First-principles data

Calculations on Ba16Cu7ThHfTe7O48 [P4/mmm] with r²SCAN+U (remark: the magnetic order is undecided) yield a magnetisation of 0.01 T and a lead of parallel spins over the best other order of -11.7 meV per magnetic atom.